Computed values

Task: estimate the DD-PBE0 on HSE06 geometries result for S on N's site next to a vacancy of Ga in wurtzite GaN in P63mc (charge 0, spin 1, about C1 symmetry, nucleus: Ga with 4 N at 1.93 to 1.97 Å, 1.93 Å from the atom with the most spin).
Answer: ⁶⁹Ga quadrupole coupling constant 16.6 MHz and N↑ − N↓ in the atom's Voronoi cell -0.005 electrons

Task: estimate the PBEsol on HSE06 geometries result for a carbon substitutional on oxygen (CO) in beta-gallium oxide (charge -1, spin 1/2, on the O site with 3 Ga at a mean 1.87 Å, about Cs symmetry, nucleus: Ga with 6 O at 1.94 to 2.12 Å, 3.43 Å from the atom with the most spin).
Answer: ⁶⁹Ga quadrupole coupling constant 13.2 MHz and N↑ − N↓ in the atom's Voronoi cell 0.000 electrons